PET-MAD-S 1.6 (machine-learned potential) predicts that tetragonal WRu3 (P4/mmm) has a formation energy of 0.1 eV per atom.
DFT (r2SCAN) gives orthorhombic W2IrPt (Pmmm) a formation energy of -0.2 eV per atom.
DFT-PBEsol predicts that NbAu (Pmma) has a formation energy of -0.2 eV per atom.
MACE-MPA-0 (machine-learned potential) predicts that monoclinic ordered AgAlSe0.5S1.5 (C2) has a formation energy of -0.7 eV per atom.
LAK predicts that tetragonal La2Y2Pt2O (I4/mmm) (remark: doubtful: it includes the strain energy of another functional's geometry) has a formation energy of -1.7 eV per atom.
hybrid DFT (HSE06) gives La2GaAl2Ge (P-6m2) a formation energy of -0.8 eV per atom.
MS0 gives hexagonal SnCo3Ge2 (P6/mmm) a formation energy of -0.3 eV per atom.
rVV10 gives monoclinic ordered InGaTe0.5S2.5 (Cm) a formation energy of -0.6 eV per atom.
vdW-DF3-opt2 predicts that tetragonal LaMo2Ge2C (P4/mmm) has a formation energy of -0.5 eV per atom.
OFR2 gives monoclinic ordered Mg0.5Hg0.5O (C2/c) a formation energy of -1.5 eV per atom.
BLYP gives tetragonal AuPt2Zn (I-4m2) (remark: doubtful: it includes the strain energy of another functional's geometry) a formation energy of -0.1 eV per atom.
SCAN gives cubic Au3SbSe4 (P-43m) a formation energy of 0.1 eV per atom.